Simulation summary

a free-standing (111) film of 6 cation layers cut from monoclinic (P21/c) ZrO2, bare, doped with 1 Ge for Zr per 49 Å² cell, dopants in the middle layers; LDA on r2SCAN+rVV10 geometries (remark: not checked against measurements); Ge dopant formation energy with rutile GeO2 as source and monoclinic ZrO2 as sink: 1.142 eV per Ge; absolute difference in vacuum-level step between the doped and undoped films: 0.19 eV